Formula & Space group & System & Functional & Result \\
\hline
orthorhombic CsPSSe2 & Immm, no. 71 & +1.6% strain along the [100] axis, no transverse cell relaxation & ωB97X & calculated energy band gap 6.97 eV \\
Hg3CdSeTe3 & Pmm2 & - & DFT-r2SCAN & average volume per atom 33.9 Å³ per atom \\